Simulation summary

trigonal Bi2 Li3 Sm1 (space group P-3m1), holes in the valence band | hybrid DFT (HSE06) | highest power factor over relaxation time (300 K): 4.0 ×10¹⁰ W/(m K² s) | highest power factor over relaxation time (600 K): 15 ×10¹⁰ W/(m K² s) | highest power factor over relaxation time (900 K): 30 ×10¹⁰ W/(m K² s)
cubic antiperovskite Sr3BiN, conduction electrons | r²SCAN+SOC (remark: The undoped crystal's own electrons and holes change the coefficient by 10 μV/K or more up to 10¹⁸ per cm³ at 600 K and up to 10¹⁹ at 900 K, and the second set's often at heavier doping and lower temperature too. Those values hang on the gap, and on giving electrons and holes the same relaxation time. r2SCAN usually makes a gap too narrow. HSE06 gives these bands a gap of 0.58 eV) | highest power factor over relaxation time (300 K): 4.4 ×10¹⁰ W/(m K² s) | highest power factor over relaxation time (600 K): 13 ×10¹⁰ W/(m K² s) | highest power factor over relaxation time (900 K): 26 ×10¹⁰ W/(m K² s)
Al3BC (space group P63/mmc), electrons | HSE06+SOC | highest power factor over relaxation time (300 K): 8.4 ×10¹⁰ W/(m K² s) | highest power factor over relaxation time (600 K): 29 ×10¹⁰ W/(m K² s) | highest power factor over relaxation time (900 K): 60 ×10¹⁰ W/(m K² s)
monoclinic Ba2 La1 O6 Ta1 (space group P21/c), conduction electrons | r²SCAN+SOC | highest power factor over relaxation time (with a coefficient of at least 100 microvolt per K, 300 K): 14 ×10¹⁰ W/(m K² s)